ordered In₀.₂Ga₀.₄Al₀.₄P [I4̄m2] by PET-OMat-S (machine-learned potential) → ΔHf -0.5 eV per atom
TiWCu2Ge4 [P4mm] by r2SCAN → ΔHf -0.1 eV per atom
Sr2RuN2 [I4/mmm] by PBEsol → ΔHf -0.5 eV per atom
InTl₃Ba₄Sb₄ [Cm] by LDA (remark: doubtful: it includes the strain energy of another functional's geometry) → ΔHf -0.7 eV per atom
PbSnAg₂Br₆ [Cm] by PBEsol → ΔHf -0.7 eV per atom
ordered Hf₀.₅Zr₀.₅SnS₄ [C2/m] by optB86b-vdW (remark: doubtful: it includes the strain energy of another functional's geometry) → ΔHf -1.1 eV per atom
MgLi₂H₄ [I4/mmm] by PET-OMat-S+D3(BJ) (machine-learned potential) → ΔHf -0.2 eV per atom
VMgI₄ [R3̄m] by rVV10 → ΔHf -1.1 eV per atom